First-principles data

At the DFT (r2SCAN) level, NbAu2 (P6/mmm) (at 600 kelvin) (remark: These force constants put the top of the spectrum at 198 cm⁻¹, where frozen waves give 189, so the fit is doubtful) shows a median vg (heat carriers, lowest-κ direction) of 1.6 km/s and a median phonon scattering time for heat-carrying modes in the direction of poorest heat conduction of 5.1 ps. At the DFT (r2SCAN) level, Y2AgZnAs2O2 (P-4m2) (at 300 kelvin) shows a median vg (heat carriers, highest-κ direction) of 2.0 km/s and a median phonon lifetime (heat-carrying modes, κ_max direction) of 1.1 ps. At the DFT (r2SCAN) level, Ru(TeO3)2 (P2_1/c) (at 300 kelvin) shows a median vg (heat carriers, lowest-κ direction) of 1.3 km/s and a median phonon scattering time for heat-carrying modes in the direction of poorest heat conduction of 20 ps. At the r2SCAN+rVV10 level, ZrTe3 (P2_1/m) (at 300 kelvin) shows a median vg (heat carriers, highest-κ direction) of 1.6 km/s and a median phonon lifetime (heat-carrying modes, κ_max direction) of 18 ps. At the DFT (r2SCAN) level, Cs2LiVO4 (Cmc21) (at 300 K) shows a median vg (heat carriers, lowest-κ direction) of 1.3 km/s and a median phonon scattering time for heat-carrying modes in the direction of poorest heat conduction of 8.0 ps. According to DFT (r2SCAN), NaScP2S6 (Fdd2) (at 300 kelvin) has a median vg (heat carriers, highest-κ direction) of 1.8 km/s and a median phonon lifetime (heat-carrying modes, κ_max direction) of 7.2 ps. According to DFT (r2SCAN), MgSiTeO6 (P-31c) (at 300 kelvin) has a median vg (heat carriers, highest-κ direction) of 3.8 km/s and a median phonon lifetime (heat-carrying modes, κ_max direction) of 11 ps. At the DFT (r2SCAN) level, PbCuAsO4 (P-1) (at 300 kelvin) shows a median vg (heat carriers, highest-κ direction) of 1.7 km/s and a median phonon lifetime (heat-carrying modes, κ_max direction) of 14 ps. At the DFT (r2SCAN) level, CuIrF6 (P-1) (at 600 kelvin) shows a median vg (heat carriers, highest-κ direction) of 2.7 km/s and a median phonon lifetime (heat-carrying modes, κ_max direction) of 3.6 ps. According to r2SCAN+U, O3-type NaCrO2 (at 600 kelvin) has a median vg (heat carriers, highest-κ direction) of 3.2 km/s and a median phonon lifetime (heat-carrying modes, κ_max direction) of 2.2 ps. At the r2SCAN+rVV10 level, AuAl5Te8 (P-42m) (at 300 kelvin) shows a median vg (heat carriers, highest-κ direction) of 1.0 km/s and a median phonon lifetime (heat-carrying modes, κ_max direction) of 7.4 ps. At the r2SCAN+rVV10 level, CaIn2Se4 (Cccm) (at 600 K) shows a median vg (heat carriers, lowest-κ direction) of 1.5 km/s and a median phonon scattering time for heat-carrying modes in the direction of poorest heat conduction of 4.7 ps. According to r2SCAN+rVV10, FeNbS5 (P2_1/m) (at 600 kelvin) has a median vg (heat carriers, highest-κ direction) of 2.1 km/s and a median phonon lifetime (heat-carrying modes, κ_max direction) of 3.8 ps. At the DFT (r2SCAN) level, Ga3PSe3 (Pmn2_1) (at 600 kelvin) shows a median vg (heat carriers, highest-κ direction) of 1.6 km/s and a median phonon lifetime (heat-carrying modes, κ_max direction) of 10 ps. According to r2SCAN+rVV10, Ca5GeBr12 (C2/m) (at 300 kelvin) has a median vg (heat carriers, highest-κ direction) of 1.5 km/s and a median phonon lifetime (heat-carrying modes, κ_max direction) of 7.1 ps. According to DFT (r2SCAN), BaRuSbO6 (P312) (at 300 K) has a median vg (heat carriers, highest-κ direction) of 2.0 km/s and a median phonon lifetime (heat-carrying modes, κ_max direction) of 10 ps. According to r2SCAN+rVV10, r-BN (at 600 kelvin) has a median vg (heat carriers, highest-κ direction) of 10 km/s and a median phonon lifetime (heat-carrying modes, κ_max direction) of 2.7 ps. At the DFT (r2SCAN) level, protoenstatite (MgSiO3) (at 600 kelvin) shows a median vg (heat carriers, highest-κ direction) of 3.4 km/s and a median phonon lifetime (heat-carrying modes, κ_max direction) of 0.88 ps. According to DFT (r2SCAN), NdOCl (P4/nmm) (at 600 kelvin) has a median vg (heat carriers, highest-κ direction) of 2.2 km/s and a median phonon lifetime (heat-carrying modes, κ_max direction) of 2.0 ps. According to DFT (r2SCAN), CaAuAs (P6_3/mmc) (at 300 kelvin) has a median vg (heat carriers, lowest-κ direction) of 1.1 km/s and a median phonon scattering time for heat-carrying modes in the direction of poorest heat conduction of 7.3 ps. According to DFT (r2SCAN), Li2MgGeO4 (Pmn21) (at 300 K) has a median vg (heat carriers, highest-κ direction) of 2.9 km/s and a median phonon lifetime (heat-carrying modes, κ_max direction) of 14 ps. At the r2SCAN+rVV10 level, SbSeI (Pnma) (at 300 kelvin) shows a median vg (heat carriers, highest-κ direction) of 1.3 km/s and a median phonon lifetime (heat-carrying modes, κ_max direction) of 8.5 ps. At the r2SCAN+U level, Ni2PdO4 (Cmmm) (at 300 kelvin) shows a median vg (heat carriers, lowest-κ direction) of 2.9 km/s and a median phonon scattering time for heat-carrying modes in the direction of poorest heat conduction of 20 ps. According to DFT (r2SCAN), SrDy2S4 (Pnma) (at 300 kelvin) has a median vg (heat carriers, lowest-κ direction) of 1.6 km/s and a median phonon scattering time for heat-carrying modes in the direction of poorest heat conduction of 15 ps. At the DFT (r2SCAN) level, RbZn4P3 (P4/mmm) (at 300 K) shows a median vg (heat carriers, highest-κ direction) of 1.6 km/s and a median phonon lifetime (heat-carrying modes, κ_max direction) of 6.0 ps. At the r2SCAN+rVV10 level, CsAuTe (Pmma) (at 300 kelvin) shows a median vg (heat carriers, lowest-κ direction) of 0.75 km/s and a median phonon scattering time for heat-carrying modes in the direction of poorest heat conduction of 7.7 ps. According to r2SCAN+U, MnP2O7 (P-1) (at 300 kelvin) has a median vg (heat carriers, highest-κ direction) of 3.0 km/s and a median phonon lifetime (heat-carrying modes, κ_max direction) of 7.4 ps. According to DFT (r2SCAN), NaBeAs (P6_3/mmc) (at 600 kelvin) has a median vg (heat carriers, lowest-κ direction) of 2.1 km/s and a median phonon scattering time for heat-carrying modes in the direction of poorest heat conduction of 4.2 ps. At the DFT (r2SCAN) level, CaPdSeO6 (P312) (at 300 K) shows a median vg (heat carriers, highest-κ direction) of 2.9 km/s and a median phonon lifetime (heat-carrying modes, κ_max direction) of 12 ps. At the DFT (r2SCAN) level, KGeON (Pca2_1) (at 600 kelvin) shows a median vg (heat carriers, highest-κ direction) of 2.7 km/s and a median phonon lifetime (heat-carrying modes, κ_max direction) of 3.6 ps. According to r2SCAN+U, MgCrF4 (C2/c) (at 300 kelvin) has a median vg (heat carriers, lowest-κ direction) of 1.6 km/s and a median phonon scattering time for heat-carrying modes in the direction of poorest heat conduction of 4.6 ps. According to r2SCAN+rVV10, CrSbS3 (Pnma) (at 300 K) has a median vg (heat carriers, lowest-κ direction) of 1.6 km/s and a median phonon scattering time for heat-carrying modes in the direction of poorest heat conduction of 23 ps.